Simulation summary

Compound  Space group  Case  Method  Result
BaSr3S4  Cmmm  neutral missing S atom (next to 2 Ba and 4 Sr), 48-atom supercell  PBEsol+D3  theoretical E_LUMO − E_HOMO 0.000 eV
Ba2LaNbO6  C2/m  Sc-for-Ba substitution, 1 of 6 replaced  DSH  theoretical E_LUMO − E_HOMO 0.000 eV; total magnetic moment per cell 1 μ_B; largest local magnetic moment (spin contribution) 0.247 μ_B
BaSi2  P4332  Be-for-Si substitution, dopant: Be, 12.5%  HSE12  theoretical E_LUMO − E_HOMO 0.000 eV
In5Ga3P8  Cm  Zn-for-In substitution (site 3 of 5), 1 of 15 replaced  DFT-HSE06  theoretical E_LUMO − E_HOMO 0.000 eV
Sn3GeSi8  P3m1  neutral antisite Sn on the Si sublattice (site 8 of 8), 48-atom supercell  DFT-r2SCAN  theoretical E_LUMO − E_HOMO 0.050 eV
NbAs2  C2/m  Li-for-As substitution (8-fold site), 1 of 24 replaced  TM  theoretical E_LUMO − E_HOMO 0.000 eV
ZrS3  P21/m  Ag-for-Zr substitution, dopant: Ag, 25%  HSE06+D3(BJ)  theoretical E_LUMO − E_HOMO 0.000 eV
InSbTe2  R-3m  Bi substituting for Te, 7.14% Bi  DFT (LDA)  theoretical E_LUMO − E_HOMO 0.000 eV